Computed values

Zr-Pd-Au compound ZrPd<sub>6</sub>Au<sub>5</sub> (Cmmm) by r2SCAN -> cell volume per atom 16.4 Å³ per atom
BaSr7Ti8O24 (Pm-3m) by HSE06 -> bandgap calculated with spin–orbit coupling (SOC) 3.30 eV
Ti-Cu-Be compound TiCu<sub>6</sub>Be<sub>6</sub> (Immm) by r2SCAN -> worst-axis ρ<sub>0λ</sub> 13.0 ×10⁻¹⁶ Ω m²
potassium niobium oxide K<sub>3</sub>Nb<sub>8</sub>O<sub>21</sub> (P6<sub>3</sub>/mcm) by r2SCAN -> optical dielectric constant (real part, 633 nm) 4.6, ε<sub>2</sub> at 633 nm 0.44
Sr<sub>3</sub>V(BO<sub>3</sub>)<sub>3</sub> (R-3) by r²SCAN+U -> conduction-band effective mass 11.00 m_e
potassium copper sulfide K<sub>3</sub>CuS<sub>2</sub> (R-3c) by HSE06 -> calculated min. direct gap 3.47 eV, bandgap calculated with spin–orbit coupling (SOC) 3.35 eV
lanthanum nickel iridium silicide La<sub>2</sub>NiIr<sub>4</sub>Si<sub>3</sub> (P-4m2) by r2SCAN -> La 5d PDOS at E<sub>F</sub> (states/eV/La atom) 0.49, La 4f PDOS at E<sub>F</sub> (states/eV/La atom) 0.074, Ni 3d PDOS at E<sub>F</sub> (states/eV/Ni atom) 1.02, Ir 5d PDOS at E<sub>F</sub> (states/eV/Ir atom) 0.35, Si 3p PDOS at E<sub>F</sub> (states/eV/Si atom) 0.28
Mg-Zr-Ir compound MgZrIr<sub>2</sub> (Fm-3m) by r2SCAN -> C<sub>11</sub> 295 GPa, C<sub>12</sub> 143 GPa, C<sub>44</sub> 110 GPa
Eu(H<sub>2</sub>PO<sub>4</sub>)<sub>2</sub>·H<sub>2</sub>O (P-1) by r²SCAN+rVV10 -> H–O nearest-neighbor distance 0.98 angstrom, P–O nearest-neighbor distance 1.50 angstrom, Eu–O nearest-neighbor distance 2.46 angstrom
CsRbAt<sub>2</sub>O<sub>6</sub> (Pm) by r²SCAN shifted to the HSE06 gap with spin–orbit coupling -> n<sub>∞</sub> 2.21, high-frequency dielectric constant ε<sub>∞</sub> 4.89, refractive index at 589 nm 2.41, double refraction at long wavelengths 0.172, birefringence Δn at 589 nm 0.249, lowest photon energy with direct absorption coefficient α<sub>dir</sub> ≥ 1 μm⁻¹ 1.86 eV
Y-Rh-Bi compound YRh<sub>2</sub>Bi<sub>2</sub> (Pmmn) by r2SCAN -> N(E<sub>F</sub>) 0.53 per eV per atom
Y-In compound Y<sub>4</sub>In<sub>5</sub> (P6<sub>3</sub>/mcm) by r2SCAN -> volume-normalized absorption cross section of a small nanosphere in water (400–700 nm) 19 μm²/μm³, volume-normalized absorption cross section of a small nanosphere in water (700–1350 nm) 4.7 μm²/μm³
strontium magnesium germanide SrMg<sub>2</sub>Ge (P4/nmm) by r2SCAN -> N(E<sub>F</sub>) 0.14 per eV per atom
V4Pt5Zn (P4/mmm) by r2SCAN -> average net Bader charge per V atom 1.14 e, average net Bader charge per Pt atom -1.02 e, average net Bader charge per Zn atom 0.55 e
Ti-Nb-Ru compound Ti<sub>2</sub>Nb<sub>6</sub>Ru (C2/m) by r2SCAN -> average atomic basin volume of titanium from Bader analysis 11.6 Å^3, average atomic basin volume of niobium from Bader analysis 18.2 Å^3, average atomic basin volume of ruthenium from Bader analysis 22.2 Å^3
ordered Zr<sub>0.5</sub>Ti<sub>0.5</sub>Te<sub>2</sub> (P2/m) by r²SCAN+rVV10 -> mean energy of the filled tellurium 5p states measured from the Fermi level -2.76 eV